Simulation summary

| Crystal | Space group | System | Theory | Remark | top zone-centre optical mode [1/cm] |
|---|---|---|---|---|---|
| ZnSc2GeN4 | I-42m | - | PET-OMat-S (machine-learned potential) | without LO-TO splitting | 677 |
| aluminum monoselenide (AlSe) | - | two-dimensional crystal, isotropic in-plane strain of +1% | rev-vdW-DF2 | without LO-TO splitting | 450 |
| Hf2TiMo3C2 | P3m1 | - | PET-OMat-S (machine-learned potential) | without LO-TO splitting | 624 |
| Ba3Ga2O6 | I4/mmm | - | SevenNet-l3i5+D3(BJ) (machine-learned potential) | without LO-TO splitting | 589 |
| TiTa2W4 | C2/m | - | EAM (force field) | without LO-TO splitting | 276 |
| Pt2NiCu5 | C2/m | - | EAM (force field) | without LO-TO splitting | 275 |
| TiIrNi2Ge2 | P4mm | - | HSE12s | without LO-TO splitting | 309 |
| NiTlSe | C2/m | - | DFT-PBEsol | without LO-TO splitting | 286 |
| Ni5Cu4In2Sb | P3m1 | - | MACE-MPA-0 (machine-learned potential) | without LO-TO splitting | 209 |
| Co2Pt5Ni3 | C2/m | - | PET-OMat-S (machine-learned potential) | without LO-TO splitting | 230 |
| MgZn3Se3Te | P3m1 | - | DFT-PBEsol | without LO-TO splitting | 303 |
| C3H5Br5NNb | Pna21 | on the lattice of C3H5Cl5NNb | r²SCAN+D3(BJ) | without LO-TO splitting | 3159 |
| C22H12N2O2S | P-1 | pressure: 3 GPa | r²SCAN+D3(BJ) | without LO-TO splitting | 3286 |
| Ru3Ir2Cu2 | R-3m | - | MACE-MPA-0 (machine-learned potential) | without LO-TO splitting | 213 |
| TiCu2Al5 | I4/mmm | - | HSE12 | without LO-TO splitting | 335 |
| rock-salt TaC | Fm-3m | +1.6% biaxial strain in the (001) plane | DFT-PBEsol | without LO-TO splitting | 573 |